## O<sub>4</sub>SiW (space group I4<sub>1</sub>md, No. 109)
HSE12s results
theoretical energy gap: 2.1 eV

## Al<sub>2</sub>CuPS<sub>2</sub> (space group I-4m2, No. 119)
WC results
theoretical energy gap: 1.2 eV

## zirconium monosulfide (space group P4/nmm, No. 129), +0.8% (110) biaxial strain
HSE12s results
theoretical energy gap: 0.0 eV
experiment: unstrained ZrS (NaCl type, Fm-3m): band gap = 0 eV (a metal, no gap)

## AsBi<sub>2</sub>Mg<sub>4</sub>O<sub>12</sub>P (space group Amm2, No. 38), under 6 GPa pressure
DFT-HSE06 results
theoretical energy gap: 5.0 eV

## In2Ga2AlAs5 (space group I-4m2)
TASK results
theoretical energy gap: 1.3 eV

## SrZn4Pd (space group P-6m2)
DFT-r2SCAN results
theoretical energy gap: 0.0 eV

## magnesium copper indium sulfide (MgCu<sub>2</sub>In<sub>2</sub>S<sub>5</sub>) (space group Cm, No. 8), +4.5% (010) biaxial strain
r2SCAN+D4 results
remark: doubtful: the gap is so narrow that the bands may be crossed or inverted
theoretical energy gap: 0.1 eV

## Ca3La2 (space group R-3m)
DFT (LDA) results
theoretical energy gap: 0.0 eV

## SrO2 (space group Cmcm), +1% biaxial strain in the (001) plane
OFR2 results
theoretical energy gap: 2.4 eV

## BC<sub>2</sub>Mg<sub>2</sub> (space group I4/mmm, No. 139)
DFT-HSE06 results
theoretical energy gap: 0.0 eV

## Mg<sub>4</sub>O<sub>3</sub>S (space group I-42m, No. 121), under 12 GPa pressure
DFT-HSE06 results
theoretical energy gap: 5.3 eV

## Se<sub>4</sub>Si<sub>3</sub> (space group Pbam, No. 55)
DFT-HSE06 results
theoretical energy gap: 0.0 eV